DFT results

When a neutral Sb vacancy (site 3 of 4) in In3Al3P2Sb4 in P1 (24-atom cell, from the pure elements) is calculated with DFT-HSE06 (remark: doubtful: it includes the strain energy of another functional's geometry), the E_f is 2.65 eV.
When CoTa2Ti2 in I4/mmm, #139 is calculated with PBEsol+DMFT, the largest long-lived d-shell local moment in the paramagnetic state is 0.274 μB and the largest equal-time local magnetic moment of any d shell is 1.625 μB.